## RbLiPdF6 (P312), (11-20) surface, 5.2 Å film
BEEF-vdW results
remark: doubtful: it includes the strain energy of another functional's geometry
γ<sub>surf</sub>: 0.71 J/m²

## TiMoAl2 (Imm2), (010) surface, 12.6 Å film
DFT (r2SCAN) results
γ<sub>surf</sub>: 1.98 J/m²

## zircon-type HfSiO<sub>4</sub>, (110) surface, film 4.6 angstroms in thickness
vdW-DF-C09 results
ionization potential (IP): 7.80 eV

## V<sub>3</sub>Mo<sub>2</sub>Ru (Cmmm), (010) surface, film 12.8 angstroms in thickness
SG4 results
workfunction: 4.45 eV

## InGa<sub>3</sub>Al<sub>2</sub>As<sub>6</sub> (P1), Sn-on-As substitution (site 6 of 6), 1 out of 12
PET-OMat-S+D3(BJ) (machine-learned potential) results
substitution energy: 1.92 eV

## Au<sub>2</sub>Ag<sub>12</sub>In<sub>5</sub>, (100)-oriented film, about 13 Å thick, orientation given in the ordered crystal's axes, with aluminum in place of the outermost indium
DFT (PBEsol) results
average distance from each atom to its closest neighbor: 2.751 angstrom
thickness excluding van der Waals radii: 11.89 angstrom
separation between a replacement atom and the closest atom in the rest of the thin film: 2.612 angstrom

## SrSO3 (P21/m), (010) surface, 10.5 Å film
HSE06@PBE results
E<sub>vac</sub> − E<sub>CBM</sub>: 1.29 eV

## Hf<sub>3</sub>Ti<sub>7</sub>Ga<sub>3</sub>Sb<sub>3</sub> (P-62m), neutral Sb-on-Hf antisite, 32-atom host supercell
DFT (r2SCAN) results
DOS near E<sub>F</sub> (about ±0.4 eV): 0.755 states/eV per atom

## In<sub>5</sub>P<sub>4</sub>Sb (Imm2), (010) surface, film 10.6 angstroms in thickness
mTASK results
E<sub>vac</sub> − E<sub>CBM</sub>: 3.20 eV

## CaPdMnGe<sub>2</sub> (I-4m2)
SevenNet-0 (machine-learned potential) results
average volume per atom: 18.7 Å³ per atom

## SiSSe (C2/m), As substituting for S, 10% As
HSE06+D3 results
calculated maximum bandgap in the neighbourhood of the Fermi energy: 1.759 eV
calculated ε(lowest unoccupied) − ε(highest occupied): 1.759 eV
total magnetic moment per cell: 1 μB
max. atomic spin moment m<sub>s</sub>: 0.380 μB

## AgSb3 (R-3m)
MGGAC results
DOS near E<sub>F</sub> (about ±0.4 eV): 0.479 states/eV per atom